First-principles data

Task: estimate the r2SCAN meta-GGA result for hexagonal PrMgPt (space group P-62m, hexagonal).
Answer: intraband plasma frequency 3.27 eV, Fermi velocity v$_{F}$ (rms) 3.40 ×10⁵ m/s, ρλ 17.1 ×10⁻¹⁶ Ω m², lowest plasma frequency ω$_{p}$ 2.81 eV, ħω_p (max) 4.04 eV and ρλ product along the best axis 11.5 ×10⁻¹⁶ Ω m²

Q: What does r2SCAN meta-GGA give for cubic TiWCr$_{2}$ (space group Fm-3m, cubic)?
A: The intraband plasma frequency is 5.59 eV, the Fermi velocity v$_{F}$ (rms) is 4.32 ×10⁵ m/s, the ρλ is 7.35 ×10⁻¹⁶ Ω m² and the current spin polarization is -56 %.

Q: What does r2SCAN meta-GGA give for TbNi2P2 (space group I4/mmm)?
A: The intraband plasma frequency is 4.34 eV, the Fermi velocity v$_{F}$ (rms) is 5.62 ×10⁵ m/s, the ρλ is 15.0 ×10⁻¹⁶ Ω m², the lowest plasma frequency ω$_{p}$ is 4.11 eV, the ħω_p (max) is 4.77 eV and the ρλ product along the best axis is 12.3 ×10⁻¹⁶ Ω m².

Q: What does r²SCAN+rVV10 give for tetradymite-type Hf$_{2}$PTe$_{2}$?
A: The intraband plasma frequency is 3.92 eV, the Fermi velocity v$_{F}$ (rms) is 7.14 ×10⁵ m/s, the ρλ is 23.1 ×10⁻¹⁶ Ω m², the lowest plasma frequency ω$_{p}$ is 1.76 eV, the ħω_p (max) is 4.64 eV and the ρλ product along the best axis is 16.4 ×10⁻¹⁶ Ω m².

Task: estimate the r2SCAN meta-GGA result for TiNb3Ru4 (space group P4/mmm).
Answer: intraband plasma frequency 4.33 eV, Fermi velocity v$_{F}$ (rms) 4.21 ×10⁵ m/s, ρλ 12.8 ×10⁻¹⁶ Ω m², lowest plasma frequency ω$_{p}$ 3.08 eV, ħω_p (max) 4.83 eV and ρλ product along the best axis 10.6 ×10⁻¹⁶ Ω m²

Q: What does r2SCAN meta-GGA give for orthorhombic NbCo (space group Cmcm, orthorhombic)?
A: The intraband plasma frequency is 2.25 eV, the Fermi velocity v$_{F}$ (rms) is 2.71 ×10⁵ m/s, the ρλ is 31.1 ×10⁻¹⁶ Ω m², the lowest plasma frequency ω$_{p}$ is 1.96 eV, the ħω_p (max) is 2.40 eV and the ρλ product along the best axis is 27.0 ×10⁻¹⁶ Ω m².

Task: estimate the r2SCAN meta-GGA result for Y4InN3 (space group P63/mmc).
Answer: intraband plasma frequency 3.62 eV, Fermi velocity v$_{F}$ (rms) 6.30 ×10⁵ m/s, ρλ 24.1 ×10⁻¹⁶ Ω m², lowest plasma frequency ω$_{p}$ 0.88 eV, ħω_p (max) 4.40 eV and ρλ product along the best axis 16.5 ×10⁻¹⁶ Ω m²

Q: What does r2SCAN meta-GGA give for hexagonal CaMgAg$_{4}$ (space group P6/mmm, hexagonal)?
A: The intraband plasma frequency is 6.93 eV, the Fermi velocity v$_{F}$ (rms) is 10.4 ×10⁵ m/s, the ρλ is 10.9 ×10⁻¹⁶ Ω m², the lowest plasma frequency ω$_{p}$ is 5.54 eV, the ħω_p (max) is 7.53 eV and the ρλ product along the best axis is 9.18 ×10⁻¹⁶ Ω m².

Q: What does r2SCAN meta-GGA give for cubic NiPdZnIn (space group F-43m, cubic)?
A: The intraband plasma frequency is 7.33 eV, the Fermi velocity v$_{F}$ (rms) is 8.34 ×10⁵ m/s and the ρλ is 7.76 ×10⁻¹⁶ Ω m².

Q: What does r2SCAN meta-GGA give for hexagonal LaPd$_{4}$Al$_{6}$ (space group P-6m2, hexagonal)?
A: The intraband plasma frequency is 4.74 eV, the Fermi velocity v$_{F}$ (rms) is 6.33 ×10⁵ m/s, the ρλ is 14.9 ×10⁻¹⁶ Ω m², the lowest plasma frequency ω$_{p}$ is 3.93 eV, the ħω_p (max) is 6.03 eV and the ρλ product along the best axis is 9.69 ×10⁻¹⁶ Ω m².

Q: What does r2SCAN meta-GGA give for tetragonal Fe$_{3}$Pd$_{12}$Ag (space group P4/mmm, tetragonal)?
A: The intraband plasma frequency is 5.30 eV, the Fermi velocity v$_{F}$ (rms) is 4.90 ×10⁵ m/s, the ρλ is 11.6 ×10⁻¹⁶ Ω m², the lowest plasma frequency ω$_{p}$ is 5.14 eV, the ħω_p (max) is 5.37 eV and the ρλ product along the best axis is 10.6 ×10⁻¹⁶ Ω m².

Q: What does r2SCAN meta-GGA give for hexagonal ZrPdAl (space group P-62m, hexagonal)?
A: The intraband plasma frequency is 2.79 eV, the Fermi velocity v$_{F}$ (rms) is 4.22 ×10⁵ m/s, the ρλ is 27.1 ×10⁻¹⁶ Ω m², the lowest plasma frequency ω$_{p}$ is 1.10 eV, the ħω_p (max) is 4.57 eV and the ρλ product along the best axis is 10.2 ×10⁻¹⁶ Ω m².

Q: What does r2SCAN meta-GGA give for rhombohedral Y$_{4}$ScIn$_{2}$ (space group R-3m, rhombohedral)?
A: The intraband plasma frequency is 2.20 eV, the Fermi velocity v$_{F}$ (rms) is 2.56 ×10⁵ m/s, the ρλ is 27.9 ×10⁻¹⁶ Ω m², the lowest plasma frequency ω$_{p}$ is 2.08 eV, the ħω_p (max) is 2.42 eV and the ρλ product along the best axis is 23.9 ×10⁻¹⁶ Ω m².

Q: What does r2SCAN meta-GGA give for monoclinic V$_{2}$Cu (space group P2$_{1}$/m, monoclinic)?
A: The intraband plasma frequency is 3.03 eV, the Fermi velocity v$_{F}$ (rms) is 2.66 ×10⁵ m/s, the ρλ is 15.2 ×10⁻¹⁶ Ω m², the lowest plasma frequency ω$_{p}$ is 2.31 eV, the ħω_p (max) is 3.56 eV and the ρλ product along the best axis is 11.0 ×10⁻¹⁶ Ω m².

Q: What does r2SCAN meta-GGA give for tetragonal La$_{2}$Pt$_{4}$GaSi$_{3}$ (space group P-4m2, tetragonal)?
A: The intraband plasma frequency is 4.25 eV, the Fermi velocity v$_{F}$ (rms) is 5.23 ×10⁵ m/s, the ρλ is 14.8 ×10⁻¹⁶ Ω m², the lowest plasma frequency ω$_{p}$ is 1.88 eV, the ħω_p (max) is 5.03 eV and the ρλ product along the best axis is 10.6 ×10⁻¹⁶ Ω m².

Task: estimate the r2SCAN meta-GGA result for orthorhombic Rh$_{2}$NiSb (space group Pmmn, orthorhombic).
Answer: intraband plasma frequency 4.43 eV, Fermi velocity v$_{F}$ (rms) 3.93 ×10⁵ m/s, ρλ 11.6 ×10⁻¹⁶ Ω m², lowest plasma frequency ω$_{p}$ 4.33 eV, ħω_p (max) 4.60 eV and ρλ product along the best axis 10.1 ×10⁻¹⁶ Ω m²

Q: What does r²SCAN+rVV10 give for tetragonal CaLa$_{2}$ZnN (space group P4/mmm, tetragonal)?
A: The intraband plasma frequency is 3.62 eV, the Fermi velocity v$_{F}$ (rms) is 3.96 ×10⁵ m/s, the ρλ is 15.5 ×10⁻¹⁶ Ω m², the lowest plasma frequency ω$_{p}$ is 3.49 eV, the ħω_p (max) is 3.86 eV and the ρλ product along the best axis is 14.9 ×10⁻¹⁶ Ω m².

Task: estimate the r2SCAN meta-GGA result for monoclinic Ba$_{8}$CuIn$_{2}$ (space group C2/m, monoclinic).
Answer: intraband plasma frequency 1.22 eV, Fermi velocity v$_{F}$ (rms) 1.96 ×10⁵ m/s, ρλ 67.6 ×10⁻¹⁶ Ω m², lowest plasma frequency ω$_{p}$ 0.83 eV, ħω_p (max) 1.64 eV and ρλ product along the best axis 40.9 ×10⁻¹⁶ Ω m²

Q: What does r2SCAN meta-GGA give for orthorhombic Pd$_{3}$Cu$_{2}$Al (space group Cmmm, orthorhombic)?
A: The intraband plasma frequency is 5.16 eV, the Fermi velocity v$_{F}$ (rms) is 7.09 ×10⁵ m/s, the ρλ is 14.0 ×10⁻¹⁶ Ω m², the lowest plasma frequency ω$_{p}$ is 4.84 eV, the ħω_p (max) is 5.54 eV and the ρλ product along the best axis is 11.8 ×10⁻¹⁶ Ω m².

Q: What does r2SCAN meta-GGA give for cubic MnRuPdAl (space group F-43m, cubic)?
A: The intraband plasma frequency is 3.58 eV, the Fermi velocity v$_{F}$ (rms) is 3.48 ×10⁵ m/s and the ρλ is 14.5 ×10⁻¹⁶ Ω m².

Task: estimate the r2SCAN meta-GGA result for rhombohedral Sr$_{3}$Pt$_{7}$Ag$_{2}$ (space group R-3m, rhombohedral).
Answer: intraband plasma frequency 3.34 eV, Fermi velocity v$_{F}$ (rms) 4.07 ×10⁵ m/s, ρλ 19.6 ×10⁻¹⁶ Ω m², lowest plasma frequency ω$_{p}$ 2.56 eV, ħω_p (max) 3.67 eV and ρλ product along the best axis 17.3 ×10⁻¹⁶ Ω m²

Q: What does r²SCAN+rVV10 give for monoclinic Ba$_{3}$SrPt$_{2}$ (space group C2/m, monoclinic)?
A: The intraband plasma frequency is 2.19 eV, the Fermi velocity v$_{F}$ (rms) is 4.32 ×10⁵ m/s, the ρλ is 46.1 ×10⁻¹⁶ Ω m², the lowest plasma frequency ω$_{p}$ is 2.00 eV, the ħω_p (max) is 2.29 eV and the ρλ product along the best axis is 41.5 ×10⁻¹⁶ Ω m².

Q: What does r2SCAN meta-GGA give for tetragonal LaIr$_{2}$GaSi (space group P4/nmm, tetragonal)?
A: The intraband plasma frequency is 4.06 eV, the Fermi velocity v$_{F}$ (rms) is 4.23 ×10⁵ m/s, the ρλ is 13.6 ×10⁻¹⁶ Ω m², the lowest plasma frequency ω$_{p}$ is 3.30 eV, the ħω_p (max) is 4.38 eV and the ρλ product along the best axis is 11.9 ×10⁻¹⁶ Ω m².

Q: What does r2SCAN meta-GGA give for tetragonal La$_{2}$Rh$_{5}$C$_{3}$ (space group P4/mbm, tetragonal)?
A: The intraband plasma frequency is 2.20 eV, the Fermi velocity v$_{F}$ (rms) is 2.24 ×10⁵ m/s, the ρλ is 25.4 ×10⁻¹⁶ Ω m², the lowest plasma frequency ω$_{p}$ is 2.07 eV, the ħω_p (max) is 2.45 eV and the ρλ product along the best axis is 21.0 ×10⁻¹⁶ Ω m².

Q: What does r2SCAN meta-GGA give for hexagonal Y$_{3}$Cu$_{2}$In$_{3}$ (space group P-62m, hexagonal)?
A: The intraband plasma frequency is 4.17 eV, the Fermi velocity v$_{F}$ (rms) is 5.45 ×10⁵ m/s, the ρλ is 16.0 ×10⁻¹⁶ Ω m², the lowest plasma frequency ω$_{p}$ is 3.25 eV, the ħω_p (max) is 5.57 eV and the ρλ product along the best axis is 9.10 ×10⁻¹⁶ Ω m².

Q: What does r2SCAN meta-GGA give for hexagonal Ti$_{4}$AuAlN$_{2}$ (space group P-6m2, hexagonal)?
A: The intraband plasma frequency is 2.68 eV, the Fermi velocity v$_{F}$ (rms) is 2.67 ×10⁵ m/s, the ρλ is 21.1 ×10⁻¹⁶ Ω m², the lowest plasma frequency ω$_{p}$ is 2.23 eV, the ħω_p (max) is 2.87 eV and the ρλ product along the best axis is 19.4 ×10⁻¹⁶ Ω m².

Q: What does r2SCAN meta-GGA give for Co8PdS8 (space group Fm-3m)?
A: The intraband plasma frequency is 2.22 eV, the Fermi velocity v$_{F}$ (rms) is 2.61 ×10⁵ m/s and the ρλ is 26.9 ×10⁻¹⁶ Ω m².

Task: estimate the r²SCAN+rVV10 result for Y4CBiSb (space group Cmcm).
Answer: intraband plasma frequency 2.86 eV, Fermi velocity v$_{F}$ (rms) 3.37 ×10⁵ m/s, ρλ 22.4 ×10⁻¹⁶ Ω m², lowest plasma frequency ω$_{p}$ 2.59 eV, ħω_p (max) 3.04 eV and ρλ product along the best axis 20.6 ×10⁻¹⁶ Ω m²

Q: What does r2SCAN meta-GGA give for orthorhombic Pd$_{5}$AgAu$_{2}$ (space group Pbam, orthorhombic)?
A: The intraband plasma frequency is 4.74 eV, the Fermi velocity v$_{F}$ (rms) is 4.44 ×10⁵ m/s, the ρλ is 12.0 ×10⁻¹⁶ Ω m², the lowest plasma frequency ω$_{p}$ is 4.56 eV, the ħω_p (max) is 4.84 eV and the ρλ product along the best axis is 9.88 ×10⁻¹⁶ Ω m².

Q: What does r2SCAN meta-GGA give for LaYW2C3 (space group Cm)?
A: The intraband plasma frequency is 2.89 eV, the Fermi velocity v$_{F}$ (rms) is 4.55 ×10⁵ m/s, the ρλ is 28.1 ×10⁻¹⁶ Ω m², the lowest plasma frequency ω$_{p}$ is 2.22 eV, the ħω_p (max) is 3.29 eV and the ρλ product along the best axis is 23.0 ×10⁻¹⁶ Ω m².

Q: What does r2SCAN meta-GGA give for orthorhombic TaNb$_{2}$C$_{2}$ (space group Immm, orthorhombic)?
A: The intraband plasma frequency is 4.49 eV, the Fermi velocity v$_{F}$ (rms) is 5.47 ×10⁵ m/s, the ρλ is 14.4 ×10⁻¹⁶ Ω m², the lowest plasma frequency ω$_{p}$ is 3.12 eV, the ħω_p (max) is 6.29 eV and the ρλ product along the best axis is 8.02 ×10⁻¹⁶ Ω m².

Q: What does r2SCAN meta-GGA give for monoclinic Y$_{8}$RhAg$_{2}$ (space group C2/m, monoclinic)?
A: The intraband plasma frequency is 1.82 eV, the Fermi velocity v$_{F}$ (rms) is 2.25 ×10⁵ m/s, the ρλ is 35.5 ×10⁻¹⁶ Ω m², the lowest plasma frequency ω$_{p}$ is 1.64 eV, the ħω_p (max) is 1.96 eV and the ρλ product along the best axis is 31.9 ×10⁻¹⁶ Ω m².